First-principles data

HSE06 on r²SCAN+rVV10 geometries predicts that layered hexagonal GaN alloyed with Mg and Mo (12.5% and 4.17% of the cation sublattice, respectively), flat layers imposed (no applied stress, one SQS realization with cell contents Ga40Mg6Mo2N48) (remark: this method missed its lab check) has a theoretical band gap (counting any defect levels) of 1.76 eV.

ωB97M-V/SMD//B3LYP-D4 with no outer waters gives [Cr(NO3)2(H2O)4]⁺ in aqueous solution (octahedral, quartet, ligand bound by 2 O; ligand, in any protonation state: nitrate) a lowest Wiberg bond order from Cr to the ligand's O of 0.41, a highest Wiberg bond order from Cr to the ligand's O of 0.42, a lowest Wiberg bond order from Cr to water of 0.33 and a highest Wiberg bond order from Cr to water of 0.37.

RPBE on rescaled rev-vdW-DF2 geometries gives a single Zr-for-Si substitution 3.0 Å under the mixed Co–Si termination of CoSi(100) (remark: the same calculation in rev-vdW-DF2 missed its lab check on pure metals) a segregation energy (from the like site 4.4 Å deep, negative if this site is favored) of -0.16 eV.

PBEsol + Kubo-Greenwood gives Ta randomly substituted for Ir in iridium (Fm-3m) (mean over directions with stationary atoms, 2.9 defects for every 100 sites of the host lattice) (remark: spin-orbit coupling, which is left out, would probably raise it) a residual resistivity of 7.6 μΩ cm and a residual resistivity per defect concentration of 2.6 μΩ cm per % of sites.

r²SCAN ΔSCF predicts that an O atom (neighbours Zn at 1.90 Å (which has 5 O), In at 2.09 Å (5 O), In at 2.13 Å (6 O), In at 2.25 Å (6 O)) in a-InZnO (In:Zn = 2:1) (defect-free, melt-quenched sample 6) (remark: not checked against measurements; a learned potential made the glass) has a core-level O 1s binding-energy shift (relative to its element's mean in the defect-free film) of -0.15 eV.

HISS + one-dimensional multiphonon theory with HSE06 coupling predicts that the Ge_{Si}–Sn_{Si} complex in quartz (silicon(IV) oxide) (P3221) (overall spin moment 0 μB when the defect charge is 0, 1 μB when it is -1) (remark: the same atoms are lower as another defect; one vibration describes it poorly; near or past the s-wave limit, so it only shows fast capture; such values missed their lab check badly, and real capture can be far faster) has a direct multiphonon capture cross-section at 300 K (electron capture at charge 0) of 3.6e-13 cm².

transition-state theory on PBEsol predicts that the Fe monomer at an A step (square microfacet) on Hf(0001) (remark: the same calculation in r2SCAN+rVV10 missed its lab check on barriers; a lower route may have been missed; functionals disagree on its spin) has a rate per path of hopping along the step's foot (25 °C) of 0.00074 s⁻¹, a rate per path of hopping along the step's foot (100 °C) of 1.1 s⁻¹, a rate per path of hopping along the step's foot (250 °C) of 4600 s⁻¹ and a rate per path of hopping along the step's foot (400 °C) of 470000 s⁻¹.

rev-vdW-DF2 gives subsurface interstitial F under the Ni-terminated δ-Ni2Si(100) surface (axis convention b < a < c, θ(F) = 1.9 nm⁻², preferred site between 2.15 and 4.3 Å deep) (remark: metastable, as a structure with a displaced host atom lies lower) a height of F above the clean surface's top atoms of -3.90 Å, a distance from F to the nearest Si of 1.75 Å, a distance from F to the nearest Ni of 2.05 Å and a Bader charge of F of -0.89 e.

TASK on r²SCAN geometries predicts that 4H-SiC (P63mc) with N on 0.781% of the Si sites (3.8×10²⁰ cm⁻³) (periodic array of neutral dopants, site beside 4 C (quasi-cubic), at the undoped r2SCAN lattice, site symmetry m, no spin-orbit coupling) (remark: not checked against measurements; another form is close in energy, and other methods may prefer it) has a theoretical mean energy of the lowest minority-spin impurity band in the gap (above the valence band edge) of 0.32 eV, a theoretical bottom of the lowest minority-spin impurity band in the gap (above the valence band edge) of 0.19 eV, a theoretical top of the lowest minority-spin impurity band in the gap (above the valence band edge) of 0.48 eV, a filling of the lowest minority-spin impurity band in the gap of 100 %, a share on N of the lowest minority-spin impurity band in the gap of 18 % and a share on N's neighbors of the lowest minority-spin impurity band in the gap of 26 %.

HSE06 on r²SCAN geometries predicts that an O atom (bonded to 1 Ga and 2 Zn at 1.83 to 1.99 Å) in a-GaZnO (Ga:Zn = 1:1) (defect-free, melt-quenched sample 6) (remark: such values missed their lab check; a learned potential made the glass; the sign means little, as η is near 1) has a quadrupole coupling C_Q of ¹⁷O of 4.17 MHz.

DFT-r2SCAN predicts that crystalline ZnTe (F-43m) containing 6.25 Ga_Zn impurities per hundred Zn sites (1.1×10²¹ cm⁻³) (periodically arranged neutral impurities, cell dimensions from r2SCAN+rVV10 for the undoped crystal, no spin-orbit interaction) (remark: not checked against measurements; its carriers are neither clearly free nor bound; the conduction band edge is ill-defined) has a shift on doping of the lowest level into which the conduction band edge splits (majority spin) of -0.589 eV, a spectral weight of the lowest level into which the conduction band edge splits (majority spin) of 44 %, a shift on doping of the second-lowest level into which the conduction band edge splits (majority spin) of 0.197 eV and a spectral weight of the second-lowest level into which the conduction band edge splits (majority spin) of 53 %.

RPBE predicts that diffusion of the pair of substitutional Sb and a vacancy on Si sites along the Σ11 (113)[1-10] symmetric tilt grain boundary in fluorite NiSi2 (remark: not checked against measurements; may depend on the cell's width) has a segregation energy from the same defect in bulk NiSi2 (negative if bound) of -1.58 eV.